Task: estimate the HSE06+SOC result for electrons as charge carriers in orthorhombic PbSO4 (space group Pnma).
Answer: Seebeck coefficient S at T = 900 K and doping concentration 1e+18 cm⁻³ -792 μV/K, Seebeck coefficient S at T = 900 K and doping concentration 1e+19 cm⁻³ -594 μV/K, Seebeck coefficient S at T = 900 K and doping concentration 1e+20 cm⁻³ -395 μV/K and Seebeck coefficient S at T = 900 K and doping concentration 1e+21 cm⁻³ -200 μV/K

Task: estimate the r2SCAN+rVV10 result for orthorhombic VBa3S5 (space group Pnma).
Answer: mean onsite force constant of the barium atoms 66 N/m, mean onsite force constant of the vanadium atoms 338 N/m and mean onsite force constant of the sulfur atoms 105 N/m

In experiments on Eu2O3 (B-type, C2/m), the refractive index is 2.07 (at 589 nm, only one index listed). In experiments on Eu2O3 (Ia-3), the electronic permittivity is 4.4 (square of refractive index).
Task: estimate the PBEsol+U result for A-type Eu2O3 (space group P-3m1).
Answer: ε_inf 4.85, ε0 − ε∞ 15.9, optical refractive index 2.20, optical anisotropy Δn 0.022, sub-bandgap reflectance 0.141 and electronic polarizability 9.49 Å³ per formula unit

Q: What does DFT (r2SCAN) give for rhombohedral ordered Mg0.5Hg0.5S (space group R3m) (remark: signs depend on the cell's orientation)?
A: The d15 coefficient is 3.1 pC/N, the d22 coefficient is 9.8 pC/N, the d31 coefficient is 4.3 pC/N and the d33 coefficient is -8.9 pC/N.